| compound | space group | method | remark | ΔE_mix vs. Fm-3m ScN and Fm-3m GaN [meV per atom] |
|---|---|---|---|---|
| ordered Sc0.75Ga0.25N | Pm-3m, cubic | DFT (PBEsol) | doubtful: it includes the strain energy of another functional's geometry | 63.33 |